DFT results

Compound & Symmetry & System & Method & Remark & Result \\
\hline
Ti₃Nb₂Ru₅ & P4/mmm & (110) facet, film thickness 4.3 Å & LDA & doubtful: it includes the strain energy of another functional's geometry & surface energy γ 2.69 J/m² \\
Hf2AlB6 & P6/mmm & (10-10) surface, 13.9 Å film & HSE06 & - & WF 4.37 eV \\